Computed values

We ran hybrid DFT (HSE06) on the (011) surface of Na2Ni(SO4)2·4H2O (P21/c) (ending in half a plane of O over half a plane of O, half a plane of O and Na, from the bulk band edges) and found that its ionisation energy is 8.49 eV. When the Ni$_{3}$O$_{4}$(111) surface (Cmmm) (top layer Ni, then O, from the bulk band edges) is calculated with r2SCAN+U, the ionisation energy is 5.66 eV. We ran hybrid DFT (HSE06) on the SnO(010) surface (Pca2$_{1}$) (top layer Sn, then O, from the bulk band edges) and found that its ionisation energy is 5.17 eV. In the lab, SnO (P4/nmm) shows an ionisation energy of 4.65 eV (film, p-type, measured in air, photoelectron spectroscopy in air). We ran hybrid DFT (HSE06) on a (0001)-oriented surface of boron subarsenide (B$_{6}$As) (top layer 3 B, then As, from the bulk band edges) and found that its ionisation energy is 6.85 eV. We ran hybrid DFT (HSE06) on the IrF$_{4}$(001) surface (Fdd2) (top layer IrF$_{2}$, then 2 F, from the bulk band edges) and found that its ionisation energy is 7.29 eV. We ran r2SCAN+U on the Ba$_{2}$TaMoO$_{6}$(100) surface (Fm$\bar{3}$m) (top layer TaMoO$_{4}$, then Ba$_{2}$O$_{2}$, from the bulk band edges) and found that its ionisation energy is 4.32 eV. We ran hybrid DFT (HSE06) on the LiBeAs(101) surface (P4/nmm) (top layer Li, then Be, from the bulk band edges) and found that its ionisation energy is 3.62 eV. When the Tl$_{3}$BiCl$_{6}$(110) surface (P4$_{2}$/m) (top layer a half layer of Tl, then Cl, from the bulk band edges) is calculated with r2SCAN+rVV10, the ionisation energy is 6.19 eV.